First-principles data

Compound  Symmetry  Case  Theory  Remark  Result  lab value
Pt5InBi  P4/mmm  -  r²SCAN  -  a 4.023 angstrom; lattice constant c 7.861 angstrom  -
Mg4IrPdIn2  P-6m2  -  GGA-PBEsol  -  compression modulus 85 GPa  -
CdBr2  R-3m  sheet, 2 layers  optB86b-vdW  -  ionization potential (IP) 7.36 eV  -
Sc₃GeS₂  -  thin (001)-oriented layer, thickness ≈ 11 Å, indexed as {110} in the underlying cubic cell, Y substituted for the outermost Sc  LDA  -  density of electronic states g(E) within roughly 0.2 eV on either side of the Fermi level 0.423 states/eV per atom  -
ordered Mg₀.₄Cd₀.₃Hg₀.₃S₀.₂Se₀.₈  Pm  -  M06-SX  -  calculated band-gap energy 1.51 eV  -
RuB  -  thin (112̄0)-oriented layer, thickness of about 7 Å, with substitution of the outermost Ru by Fe  r²SCAN  -  density of electronic states g(E) within roughly 0.2 eV on either side of the Fermi level 0.274 states/eV per atom; spin polarization near the Fermi level -20.26 %; maximum local spin moment 1.950 μ_B  -
LaIr₃Pt₂  P6/mmm  gold dopant on a platinum site (AuPt), 1 of 12 replaced  r²SCAN+rVV10  -  density of electronic states g(E) within roughly 0.4 eV on either side of the Fermi level 0.740 states/eV per atom  -
ordered Ta₀.₅Nb₀.₅NiAl₂  Cm  tungsten dopant on a tantalum site (WTa), 1 of 4 replaced  HSE06  -  density of electronic states g(E) within roughly 0.4 eV on either side of the Fermi level 0.484 states/eV per atom  -
In₆P₂As₃Sb  Pmm2  -  HSE06  -  calculated band-gap energy 0.23 eV  -
WMoVSe₆  Cm  isolated sheet, 1 ML  rVV10  -  ionization potential (IP) 5.38 eV  -
InSb-IV  Cmcm  (110) surface, 8.7 Å film  LDA  doubtful: the cells may differ in a second way, such as a distortion that only some of them made, so their differences needn't come from the stated change  electron work function 4.60 eV  InSb (F-43m): work function = 4.75 eV (single crystal, (110) face, n-type)
Li2MgZnN2  R3m  neutral Zn-on-N antisite (next to 4 Li, 3 Mg and 1 Zn), 24-atom cell  GGA-PBEsol  doubtful  cell spin magnetic moment 0.458 μ_B; maximum local spin moment 0.065 μ_B  -
AgCuZn₂  I4̄m2  (100) slab, 9.3 Å thick film  r²SCAN  -  calculated band-gap energy 0.00 eV  -
Nb6TeS  Pm-3  -  M06-SX  -  density of electronic states g(E) within roughly 0.4 eV on either side of the Fermi level 0.392 states/eV per atom  -
benitoite-type BaSi₄O₉  -  iridium dopant on a silicon site (IrSi) (4-fold site), 1 of 8 replaced  HSE06  -  calculated largest energy gap near the Fermi level 2.396 eV; calculated ε(lowest unoccupied) − ε(highest occupied) 2.396 eV; cell spin magnetic moment 1 μ_B; maximum local spin moment 0.436 μ_B  -
InSb₃S₆  Cmc2₁  isolated sheet, 1 ML  HSE06+D3  -  mean nearest-neighbor separation 2.445 angstrom; thickness between the outermost atoms 6.130 angstrom; a 6.662 angstrom; cell length b 11.31 angstrom  -
ordered Sn₀.₇₅Si₀.₂₅O₂  P4̄m2  -  revPBE0  doubtful: it includes the strain energy of another functional's geometry  formation energy referenced to the Fd3̄m phases of SiO₂ and SnO₂ 25.36 meV per atom  -
Sr₅MgIn₄  -  thin (110)-oriented layer, thickness of about 9 Å, with substitution of the outermost In by Al  r²SCAN  -  density of electronic states g(E) within roughly 0.2 eV on either side of the Fermi level 0.719 states/eV per atom  -
CdIn₂GeAs₄  I4̄2m  (100) slab, 12.0 Å thick film  r²SCAN  -  calculated band-gap energy 0.00 eV  -
CdSn4Te5  I4/m  (100) surface, 19.7 Å film  GGA-PBEsol  -  mean nearest-neighbor separation 2.994 angstrom; distance between the top and bottom atomic planes of the slab 18.71 angstrom; minimum distance between any two atoms 2.875 angstrom  -
PtNi₂  C2/m  (010) slab, 7.3 Å thick film  MEAM (force field)  -  surface energy per unit area 2.01 J m⁻²  -
YSc6N7  Immm  -  HSE06  -  calculated largest energy gap near the Fermi level 0.903 eV; calculated ε(lowest unoccupied) − ε(highest occupied) 0.903 eV  -
Zr₆FeAs₂  P31m  gallium dopant on an arsenic site (GaAs), 1 of 6 replaced  HSE06  doubtful: the cells may differ in a second way, such as a distortion that only some of them made, so their differences needn't come from the stated change  density of electronic states g(E) within roughly 0.4 eV on either side of the Fermi level 0.585 states/eV per atom  -
IrRh₂In₃  -  thin (010)-oriented layer, thickness ≈ 13 Å, indexed as {110} in the underlying cubic cell, Tl substituted for the outermost In  GGA-PBEsol  -  mean nearest-neighbor separation 2.730 angstrom; thickness between the outermost atoms 11.71 angstrom; nearest-neighbor distance between a substituted site and the rest of the film 2.815 angstrom  -
SrTa₂V₂O₁₁  Cm  -  HSE06  -  a 9.536 angstrom; cell length b 5.544 angstrom; lattice constant c 9.558 angstrom  -
Sr₂Cu₃Al₆  -  thin (101̄0)-oriented layer, ca. 13 Å thick, in the ordered crystal's own setting, outermost Cu sites occupied by Ag  r²SCAN  -  electron work function 3.19 eV  -
TiVRuSn  F4̄3m  (110) slab, 6.7 Å thick film  r²SCAN+D3(BJ)  -  density of electronic states g(E) within roughly 0.2 eV on either side of the Fermi level 0.482 states/eV per atom; spin polarization near the Fermi level 66.27 %; maximum local spin moment 2.585 μ_B  -
Y₂NiPdSi  Cm  -  HSE06  -  density of electronic states g(E) within roughly 0.4 eV on either side of the Fermi level 0.469 states/eV per atom  -
Ag₃SiF₇  Cm  indium dopant on a silicon site (InSi), 1 of 4 replaced  HSE06  doubtful: it includes the strain energy of another functional's geometry  substitution energy E_sub 5.92 eV  -
gamma-MoC  P6̄m2  chromium dopant on a molybdenum site (CrMo), 1 of 18 replaced  SOGGA  doubtful: it includes the strain energy of another functional's geometry  substitution energy E_sub 0.67 eV  -
Cd4SSe3  Pmm2  neutral F interstitial, 32-atom cell, from the pure elements  SOGGA  doubtful: it includes the strain energy of another functional's geometry  formation energy E_f -1.67 eV  -
AuAlS₂  C2/c  (001) slab, 14.6 Å thick film  rev-vdW-DF2  -  ionization potential (IP) 5.78 eV  -